MACE-MPA-0 (machine-learned potential) gives Co5AlTa2 (No. 21) (uniaxial strain ε = +1.2% along [100]) a volume per atom of 12.7 Å^3/atom.
DFT-PBEsol gives RbOsF6 (R-3m) a volume per atom of 16.9 Å^3/atom.
DFT-r2SCAN gives Si6C3Sn2Ge (No. 42) a volume per atom of 17.8 Å^3/atom.
DFT-PBEsol gives MgCaLi2Br4Cl2 (No. 1) (uniaxial strain ε = -2% along [010]) a volume per atom of 23.8 Å^3/atom.